Calculated properties

amorphous InGaZnO4 cooled from the melt at 270 K/ps, Zn atom (neighbours O at 1.97, 1.99 and 2.07 Å; H at 1.63 Å; nearest metal Zn at 2.91 Å; 1.63 Å from the defect) at an O vacancy holding two H (charge +2; as one H on metal and a hydroxyl; the missing O was bonded to 2 In and 2 Zn; nearest metals Zn at 1.7 Å, Zn at 1.9 Å, In at 2.9 Å, In at 3.4 Å and Ga at 3.5 Å) by LAK on r²SCAN geometries (remark: such values missed their lab check; a learned potential made the glass; includes a lasting rearrangement of the glass) -> C_Q (e²qQ/h) of ⁶⁷Zn -18.5 MHz, asymmetry parameter η of the electric field gradient tensor 0.84